Computed values

At the vdW-DF-cx level, ordered Ta<sub>0.2</sub>Nb<sub>0.8</sub>Ru (space group #10) shows an average DOS within approximately ±0.2 eV of the Fermi level of 0.685 states/eV per atom.
At the r2SCAN+SOC level, the Hf-Ti-Mo compound Hf<sub>4</sub>TiMo (space group #38) shows an average DOS within approximately ±0.2 eV of the Fermi level of 1.050 states/eV per atom.
At the DFT (PBEsol) level, the Ta-V-Mo compound Ta<sub>3</sub>V<sub>2</sub>Mo<sub>4</sub> (space group #164) (remark: doubtful) shows an average DOS within approximately ±0.2 eV of the Fermi level of 0.778 states/eV per atom.
At the DFT (PBEsol) level, the Ag-Pd compound Ag<sub>7</sub>Pd<sub>2</sub> (space group #139) (fixed Ag<sub>7</sub>Cu<sub>2</sub> cell) (remark: doubtful) shows an average DOS within approximately ±0.2 eV of the Fermi level of 0.318 states/eV per atom.
According to MN15-L, ordered CaAuAs<sub>0.5</sub>Sb<sub>0.5</sub> (space group #156) (ε<sub>biax</sub> = +1% in the (0001) plane) has an average DOS within approximately ±0.2 eV of the Fermi level of 0.088 states/eV per atom.
At the OFR2 level, ruthenium telluride (Ru<sub>3</sub>Te<sub>4</sub>) (space group #166) shows an average DOS within approximately ±0.2 eV of the Fermi level of 0.786 states/eV per atom.
According to HSE06 hybrid DFT, A15 trimolybdenum silicide ([001] axis strained by -4.5%, remaining dimensions unchanged) (remark: doubtful) has an average DOS within approximately ±0.2 eV of the Fermi level of 0.353 states/eV per atom.
According to r2SCAN meta-GGA, vanadium iron aluminum carbide (V<sub>3</sub>FeAl<sub>2</sub>C<sub>2</sub>) (space group #156) has an average DOS within approximately ±0.2 eV of the Fermi level of 0.435 states/eV per atom, a near-E<sub>F</sub> spin polarization of -25.76 % and a highest spin magnetic moment among all atomic sites of 1.912 μB.
According to LAK, cobalt aluminum germanide (Co<sub>2</sub>Al<sub>2</sub>Ge) (space group #164) has an average DOS within approximately ±0.2 eV of the Fermi level of 0.613 states/eV per atom.
According to DFT (PBEsol), the Y-Rh-Al compound YRh<sub>2</sub>Al<sub>2</sub> (space group #139) has an average DOS within approximately ±0.2 eV of the Fermi level of 0.500 states/eV per atom, a G<sub>VRH</sub> of 27.46 GPa, an aggregate Young's modulus Y (VRH) of 77.00 GPa, a c<sub>11</sub> of 148.4 GPa, a c<sub>12</sub> of 109.7 GPa and a c<sub>13</sub> of 126.2 GPa.
At the LAK level, niobium cobalt ruthenium silicide (Nb<sub>3</sub>Co<sub>2</sub>RuSi<sub>3</sub>) (space group #156) shows an average DOS within approximately ±0.2 eV of the Fermi level of 0.620 states/eV per atom.
According to r2SCAN meta-GGA, the Pt-Ni compound Pt<sub>7</sub>Ni (space group #225) (-2% axial strain in the [111] direction) has an average DOS within approximately ±0.2 eV of the Fermi level of 1.409 states/eV per atom, a near-E<sub>F</sub> spin polarization of -31.26 % and a highest spin magnetic moment among all atomic sites of 1.112 μB.